r²SCAN+rVV10 predicts that orthorhombic ZrCuCsSeS₂ (space group Cmcm) has a mean energy of the filled selenium 4p states measured from the valence band edge of -3.36 eV, an electron occupation of the 3p subshell per sulfur atom of 4.9 and a mean energy of the filled sulfur 3p states measured from the valence band edge of -3.41 eV.
DFT-r2SCAN predicts that tetragonal IrRh₆V (space group P4/mmm) (remark: metallic, and in good metals electrons carry most of the heat) has a bulk-to-shear modulus ratio of 1.79, a compressional wave velocity of 6.24 km s⁻¹, a transverse acoustic velocity of 3.53 km s⁻¹, a mean acoustic wave velocity of 3.93 km s⁻¹, a TD of 489 K and a minimum lattice contribution to the thermal conductivity of 1.3 W/(m K).
DFT-r2SCAN predicts that monoclinic TaNpCe₂N₆ (space group P2₁/c) has an electron occupation of the 5d subshell per cerium atom of 1.4, an occupied Ce 5d band center relative to the Fermi level of -3.55 eV, an electron occupation of the 4f subshell per cerium atom of 1.0, an occupied Ce 4f band center relative to the Fermi level of -1.20 eV, an electron occupation of the 6d subshell per neptunium atom of 1.8 and an occupied Np 6d band center relative to the Fermi level of -4.14 eV.
DFT-r2SCAN predicts that Hf3Pd3Sb4 (space group I-43d) has a VB1–VB2 splitting of 0.00 eV.
r²SCAN+rVV10 predicts that Ba2PtGe (space group R3m) has a spectral position of the reflectivity minimum of 410 nm and a reflectivity at the dip of 23 %.
DFT-r2SCAN predicts that orthorhombic ordered Hf₁.₅Zr₁.₅In (space group Pmmm) has an unscreened free-carrier plasma energy ħω_p of 3.43 eV, a smallest principal Drude plasma energy ħω_p of 3.31 eV, a first (lowest) plasmon energy of 14.83 eV, a localised surface plasmon Q factor (−ε1/ε2) for 633 nm light of 0.26, an αs (opaque sample) of 38 % and a luminous transmittance T_lum for a 10 nm thin film of 24 %.
DFT-r2SCAN predicts that orthorhombic GaKH₂ (space group Cmcm) has a shear modulus μ of 13.0 GPa, a Young's modulus of 32.5 GPa, a Poisson's ratio σ of 0.25, a mass density of 2.56 g/cm3, a B of 20.0 GPa and an elastic anisotropy index Aᵁ of 2.6.
DFT-r2SCAN predicts that orthorhombic Zn₂AuMg₈ (space group Immm) has an incompressibility of 53 GPa.
DFT-r2SCAN predicts that YCu2Ge2 (space group P4/nmm) has a CIE L* of 77, an a* of 1, a b* coordinate in CIELAB colour space of 0.00 and a CIELAB chroma C* of 1.
DFT-r2SCAN predicts that tetragonal Ir₄SmB₄ (space group P4₂/n) has an enthalpy of formation of -0.64 eV per atom.
r²SCAN+rVV10 predicts that NaOH·H2O (space group Pbca) has an in-plane me* of 0.49 m_0, a density of states effective mass for electrons of 0.50 m_0, an effective conduction band density of states (300 K) of 8.8e+18 cm^-3, an energy offset of the second conduction band from the first of 0.98 eV, a mh* of 11 m_0 and a hole eff. mass (in-plane) of 8.2 m_0.
DFT-r2SCAN gives monoclinic PdTeS (space group C2/m) an elastic stiffness C44 of 20.8 GPa, an elastic stiffness C55 of 16.5 GPa, an elastic stiffness C66 of 37.0 GPa, an elastic stiffness C15 of 11.1 GPa, an elastic stiffness C25 of 7.5 GPa and an elastic stiffness C35 of 4.4 GPa.